| Crystal | Space group | System | Method | Calculated band gap Eg [eV] | measured |
|---|---|---|---|---|---|
| CdZnTe2 | P-4m2 | +1.2% biaxial strain in the (001) plane | PBEsol | 0.99 | - |
| Cu3Ir | Pmm2 | on the lattice of IrCo3 | BLYP | 0.00 | - |
| AlNbN2 | P3m1 | at 12 GPa | PBE | 0.00 | - |
| Na2TaNbO6 | R-3 | - | r2SCAN | 2.67 | - |
| ZrHfO4 | P-4m2 | -2% biaxial strain in the (001) plane | SCAN | 4.91 | - |
| Ba3HfZr2O9 | Cmmm | on the lattice of Pb3HfZr2O9 | HSE06@PBE | 5.19 | - |
| InScYN3 | P3m1 | +3.6% shear strain between [11-20] and [0001] | HSEsol | 2.14 | - |
| Mo2WN3 | P-6m2 | -2% biaxial strain in the (11-20) plane | r2SCAN | 0.00 | - |
| La2SSe2 | P-6m2 | - | GW (G0W0@PBE) | 1.99 | - |
| VNb3C2 | P3m1 | - | r2SCAN | 0.00 | - |
| Al2SbAs | P-4m2 | - | rSCAN | 1.03 | - |
| wurtzite GaAs | P63mc | - | HSE06 | 1.14 | GaAs (sphalerite, F-43m): band gap = 1.43 eV (at Γ) |
| MgHgSeTe | R3m | - | GW (G0W0@PBE) | 0.88 | - |
| CuPb2TeO6 | I4/m | - | HSE06 | 2.75 | - |
| Ti3HfSi8 | C222 | +2% biaxial strain in the (001) plane, other dimensions held | WC | 0.00 | - |
| YLuAl2O6 | R3 | - | PBEsol | 5.16 | - |